Simulation summary

Task: estimate the ωB97X-D3(BJ) result for gaseous HfCl3(OPh) (name: trichloro(phenoxo)hafnium).
Answer: Hirshfeld charge on the Hf atom 0.72 e, Hirshfeld charge on each Cl atom -0.19 e and Hirshfeld charge on the phenoxo ligand -0.15 e

Task: estimate the ωB97X-D3(BJ) result for gaseous HfCl2(OEt)⁻ (singlet, anion of: dichloro(ethoxo)hafnium).
Answer: Hirshfeld charge on the Hf atom 0.03 e, Hirshfeld charge on each Cl atom -0.36 e and Hirshfeld charge on the ethoxo ligand -0.32 e

Q: What does ωB97X-D3(BJ) give for gaseous HfCl(OMe)2⁺ (singlet, cation of: chlorodimethoxohafnium)?
A: The Hirshfeld charge on the Hf atom is 1.20 e, the Hirshfeld charge on the Cl atom is -0.11 e and the Hirshfeld charge on each methoxo ligand is -0.04 e.

Q: What does ωB97X-D3(BJ) give for gaseous Hf(OtBu)2⁻ (doublet, anion of: bis(tert-butoxo)hafnium)?
A: The Hirshfeld charge on the Hf atom is -0.14 e, the Hirshfeld charge on each tert-butoxo ligand is -0.43 e, the Hirshfeld spin population on the Hf atom is 0.99 and the Hirshfeld spin population on each tert-butoxo ligand is 0.01.